TiTaW2 [F-43m]; r2SCAN+SOC; electronic density of states near the Fermi level (within about 0.2 eV) 1.097 states/eV per atom; avg. Fermi velocity v_F 5.138 10⁵ m/s
BeP4SiSnZn [I-4]; PET-MAD-S 1.6 (machine-learned potential); formation enthalpy -0.3 eV atom⁻¹
AsCa4P11 [P1]; DFT (PBEsol); lowest zone-center optical phonon frequency (negative if imaginary) 56.25 cm⁻¹
C2HgN2 [I-42d], at 1 GPa; optPBE-vdW; computed minimum direct energy gap 4.963 eV
BaCu4Pt2 [I4/mmm]; HSE06 hybrid DFT; elastic stiffness constant C33 211.5 GPa; elastic stiffness constant C44 30.77 GPa; ν (Hill average) 0.345; longitudinal sound speed in the polycrystalline material 3.762 km s⁻¹; shear sound speed (polycrystalline) 1.831 km s⁻¹; Θ_D (elastic) 240.0 K
Bi4O4Se3 [Amm2]; HSE06 hybrid DFT; lattice constant a 8.344 Å; b lattice parameter 3.903 Å; c-axis lattice parameter 13.31 Å; ρ 8.712 g/cm³; ⟨d_NN⟩ 2.395 Å; shortest O nearest-neighbour distance 2.231 Å
Al3Bi2GaN2 [Cmm2]; MACE-MPA-0 (machine-learned potential) (remark: doubtful: it relaxed to a cell whose proportions differ from the given one's by over 8%); formation enthalpy -0.3 eV atom⁻¹
InS2Sc [R3m]; HSE06 hybrid DFT; computed minimum direct energy gap 2.217 eV
Pt3Rh [P4/mmm]; r2SCAN+SOC; volume 15 Å³ per atom
WRh2Cu [I4/mmm]; r2SCAN meta-GGA; basal-plane ρλ 13.10 10⁻¹⁶ Ω m²; out-of-plane (c-axis) ρλ product 7.213 10⁻¹⁶ Ω m²
PtTe [R-3m]; optB88-vdW; electronic density of states near the Fermi level (within about 0.2 eV) 0.524 states/eV per atom; avg. Fermi velocity v_F 7.072 10⁵ m/s
Al3As2GaP2 [Pmm2], under 4.5 GPa; TASK; computed minimum direct energy gap 2.256 eV